Formula	Symmetry	Functional	Result
Bi2Hf2Si3	Cmcm	PET-MAD, harmonic, on a structure that the potential relaxed and DFT didn't	lowest optical phonon at Γ (negative if imaginary) by a learned potential 3 cm⁻¹; highest phonon at Γ without the LO shift by a learned potential 434 cm⁻¹; lowest phonon among the waves that double the cell (negative if imaginary) by a learned potential -38 cm⁻¹; most imaginary phonon (negative, or 0 if there is none) by a learned potential -38 cm⁻¹; top of the phonon spectrum by a learned potential 446 cm⁻¹
BaC5Ga4	P2_1/m	PET-MAD, harmonic, on a structure that the potential relaxed and DFT didn't	lowest optical phonon at Γ (negative if imaginary) by a learned potential 7 cm⁻¹; highest phonon at Γ without the LO shift by a learned potential 1545 cm⁻¹; lowest phonon among the waves that double the cell (negative if imaginary) by a learned potential 2 cm⁻¹; most imaginary phonon (negative, or 0 if there is none) by a learned potential 0 cm⁻¹; top of the phonon spectrum by a learned potential 1619 cm⁻¹; mean phonon frequency by a learned potential 504 cm⁻¹
In2SnTi	P2/m	PET-OMat, harmonic, on a structure that the potential relaxed and DFT didn't	lowest optical phonon at Γ (negative if imaginary) by a learned potential -26 cm⁻¹; highest phonon at Γ without the LO shift by a learned potential 228 cm⁻¹; lowest phonon among the waves that double the cell (negative if imaginary) by a learned potential -40 cm⁻¹; most imaginary phonon (negative, or 0 if there is none) by a learned potential -40 cm⁻¹; top of the phonon spectrum by a learned potential 255 cm⁻¹
O7Rh2W	P2_1	PET-OMat, harmonic, on a structure that the potential relaxed and DFT didn't	lowest optical phonon at Γ (negative if imaginary) by a learned potential 28 cm⁻¹; highest phonon at Γ without the LO shift by a learned potential 991 cm⁻¹; lowest phonon among the waves that double the cell (negative if imaginary) by a learned potential 14 cm⁻¹; most imaginary phonon (negative, or 0 if there is none) by a learned potential 0 cm⁻¹; top of the phonon spectrum by a learned potential 1016 cm⁻¹; mean phonon frequency by a learned potential 394 cm⁻¹
CdMoTe2	Cm	PET-MAD, harmonic, on a structure that the potential relaxed and DFT didn't	lowest optical phonon at Γ (negative if imaginary) by a learned potential 0 cm⁻¹; highest phonon at Γ without the LO shift by a learned potential 218 cm⁻¹; lowest phonon among the waves that double the cell (negative if imaginary) by a learned potential -1 cm⁻¹; top of the phonon spectrum by a learned potential 227 cm⁻¹
Mg2O5Sc2	Cmcm	PET-MAD, harmonic, on a structure that the potential relaxed and DFT didn't	lowest optical phonon at Γ (negative if imaginary) by a learned potential 75 cm⁻¹; highest phonon at Γ without the LO shift by a learned potential 703 cm⁻¹; lowest phonon among the waves that double the cell (negative if imaginary) by a learned potential 47 cm⁻¹; most imaginary phonon (negative, or 0 if there is none) by a learned potential 0 cm⁻¹; top of the phonon spectrum by a learned potential 730 cm⁻¹; mean phonon frequency by a learned potential 375 cm⁻¹
CuGe3	P-3m1	PET-MAD, harmonic, on a structure that the potential relaxed and DFT didn't	lowest optical phonon at Γ (negative if imaginary) by a learned potential 7 cm⁻¹; highest phonon at Γ without the LO shift by a learned potential 287 cm⁻¹; lowest phonon among the waves that double the cell (negative if imaginary) by a learned potential 3 cm⁻¹; most imaginary phonon (negative, or 0 if there is none) by a learned potential 0 cm⁻¹; top of the phonon spectrum by a learned potential 287 cm⁻¹; mean phonon frequency by a learned potential 177 cm⁻¹
AgCaF5Sr	P4/nmm	PET-MAD, harmonic, on a structure that the potential relaxed and DFT didn't	lowest optical phonon at Γ (negative if imaginary) by a learned potential 43 cm⁻¹; highest phonon at Γ without the LO shift by a learned potential 406 cm⁻¹; lowest phonon among the waves that double the cell (negative if imaginary) by a learned potential -5 cm⁻¹; top of the phonon spectrum by a learned potential 407 cm⁻¹
YBiO	P4/nmm	PET-MAD, harmonic, on a structure that the potential relaxed and DFT didn't	lowest optical phonon at Γ (negative if imaginary) by a learned potential 31 cm⁻¹; highest phonon at Γ without the LO shift by a learned potential 430 cm⁻¹; lowest phonon among the waves that double the cell (negative if imaginary) by a learned potential 17 cm⁻¹; most imaginary phonon (negative, or 0 if there is none) by a learned potential 0 cm⁻¹; top of the phonon spectrum by a learned potential 514 cm⁻¹; mean phonon frequency by a learned potential 201 cm⁻¹
MoN4TiZn2	R3m	PET-MAD, harmonic, on a structure that the potential relaxed and DFT didn't	lowest optical phonon at Γ (negative if imaginary) by a learned potential 52 cm⁻¹; highest phonon at Γ without the LO shift by a learned potential 809 cm⁻¹; lowest phonon among the waves that double the cell (negative if imaginary) by a learned potential 33 cm⁻¹; most imaginary phonon (negative, or 0 if there is none) by a learned potential 0 cm⁻¹; top of the phonon spectrum by a learned potential 811 cm⁻¹; mean phonon frequency by a learned potential 381 cm⁻¹
GeS5Sc2	Imm2	a learned potential, harmonic, on a structure that the potential relaxed and DFT didn't	lowest optical phonon at Γ (negative if imaginary) by a learned potential 71 cm⁻¹; highest phonon at Γ without the LO shift by a learned potential 449 cm⁻¹; lowest phonon among the waves that double the cell (negative if imaginary) by a learned potential 43 cm⁻¹; most imaginary phonon (negative, or 0 if there is none) by a learned potential 0 cm⁻¹; top of the phonon spectrum by a learned potential 457 cm⁻¹; mean phonon frequency by a learned potential 240 cm⁻¹
BeGa2Te2	P3m1	PET-MAD, harmonic, on a structure that the potential relaxed and DFT didn't	lowest optical phonon at Γ (negative if imaginary) by a learned potential -19 cm⁻¹; highest phonon at Γ without the LO shift by a learned potential 496 cm⁻¹; lowest phonon among the waves that double the cell (negative if imaginary) by a learned potential -19 cm⁻¹; most imaginary phonon (negative, or 0 if there is none) by a learned potential -19 cm⁻¹; top of the phonon spectrum by a learned potential 505 cm⁻¹